DFT results

[r2SCAN+rVV10//rev-vdW-DF2] TiNBr2* → TiBr2* + N* on TiN(100) (N/Ti-terminated) (remark: the same calculation in rev-vdW-DF2 missed its lab check): forward activation barrier from the adsorbed reactant = 3.02 eV
[RPBE//r2SCAN+rVV10] ZnF2(110) surface, reaction Zn* + PMe3(g) → Zn(PMe3)* at a top Zn atom (originally bonded to 5 F), periodic surface cell, 1.65 nm² in area (remark: not checked against measurements): reaction energy of the ligand's uptake = -0.79 eV
[harmonic transition-state theory on rev-vdW-DF2] CH2C* dissociation to CHC* + H* on O/Ir(111) with 7.8 O atoms/nm², slab area 1.03 × 10⁻¹⁴ cm² per cell (remark: this method missed its lab check on clean surfaces' barriers): log10(kf/s⁻¹) at 200 °C = -5.0, log10(kf/s⁻¹) at 300 °C = -1.7, log10(kf/s⁻¹) at 400 °C = 0.6, log10 of the site-normalized backward rate constant in s⁻¹ at unit coverages, 300 °C = 7.7
[HSE06 at r2SCAN's lattice] low quartz (SiO2), N_O–H_i center, charge 0, C1 symmetry, local vibrational mode: the 3rd highest of 3, an asymmetric Si-N-Si stretch, in a phonon gap (remark: its lab check passed, but had no case like this): harmonic wavenumber ν̃ = 1019 cm-1